the In₀.₇₅Al₀.₂₅As–In₀.₅Al₀.₅As₀.₆₈₇₅Sb₀.₃₁₂₅ heterointerface (substrate: InP(001)) was studied in HSE06 + spin-orbit coupling, where its electron barrier from the first layer into the second equals 0.450 eV, its hole barrier from the first layer into the second equals -0.281 eV, its computed first layer's gap equals 0.878 eV and its computed second layer's gap equals 1.048 eV. the In₀.₃₁₂₅Ga₀.₆₈₇₅P–In₀.₄₃₇₅Al₀.₁₂₅Ga₀.₄₃₇₅P heterointerface (substrate: GaAs(110)) was studied in HSE06 + spin-orbit coupling, where its electron barrier from the first layer into the second equals 0.090 eV, its hole barrier from the first layer into the second equals 0.106 eV, its computed first layer's gap equals 1.924 eV and its computed second layer's gap equals 2.121 eV. Within HSE06 + spin-orbit coupling, the Si₀.₃₇₅Ge₀.₆₂₅–Si₀.₆₅₆₂₅Ge₀.₃₁₂₅Sn₀.₀₃₁₂₅ heterointerface (substrate: Si(001)) is found to have an electron barrier from the first layer into the second of -0.139 eV, a hole barrier from the first layer into the second of 0.210 eV, a computed first layer's gap of 0.693 eV and a computed second layer's gap of 0.764 eV. the NaTa₀.₅Nb₀.₅O₃–KNbO₃ heterointerface (substrate: NaTa₀.₅Nb₀.₅O₃(001)) was studied in a dielectric-dependent hybrid + spin-orbit coupling (remark: this method failed a lab check: barrier for electrons), where its electron barrier from the first layer into the second equals -0.792 eV.